First-principles data

GaAlSb2 [P-4m2], Zr on Al's site, an ordered alloy | DD-RSH-CAM | nearest-neighbour distance dNN of Zr (neighbour: Sb), charge +1 2.78 angstrom | Zr displacement from the ideal lattice site, charge state +1 0.05 angstrom | nearest-neighbour distance dNN of Zr (neighbour: Sb), charge 0 2.81 angstrom | Zr displacement from the ideal lattice site, charge state 0 0.05 angstrom